Within r²SCAN+rVV10//rev-vdW-DF2, CH3OH* → CH3O* + H* on Ru(10-15) precovered with 2.2 tmm nm⁻² (1.35 nm² cell, tmm: trimethylenemethane) (remark: not checked against measurements; the layer rearranges into a lower form than its reference; the layer has a lower arrangement that the search missed; the search may have missed a lower arrangement of the layer) is found to have a Δ_rE for separately adsorbed species of -0.98 eV.
Within r²SCAN+rVV10//rev-vdW-DF2, the elementary step CH3CH2I* → C2H5* + I* on Cl-covered Ir(111) with 7.8 preadsorbed Cl atoms per nm² (cell cross-section 1.03 nm^2) (remark: not checked against measurements; the layer rearranges into a higher form than its reference, and a lower one may exist; the search may have missed a lower arrangement of the layer) is found to have a Δ_rE for separately adsorbed species of -0.23 eV.
Within rev-vdW-DF2, the reaction Rh(EtCp)(cod)* → Rh(cyclo[C(CHCH3)CHCHCHCH])(cod)* + H* on Rh(211) (cod: 1,5-cyclooctadiene) (remark: this method puts whole depositions too far uphill; an adsorbate's ring lies on the surface, and has nearly left its metal; a bond is so stretched that an adsorbate may be little more than its pieces) is found to have a Δ_rE for separately adsorbed species of -1.14 eV.
Within optB88-vdW//rev-vdW-DF2, *CH2C(C)O → *CHC(C)O + *H on the Al/Ru-terminated RuAl(110) facet (remark: not checked against measurements) is found to have a Δ_rE for separately adsorbed species of 0.51 eV.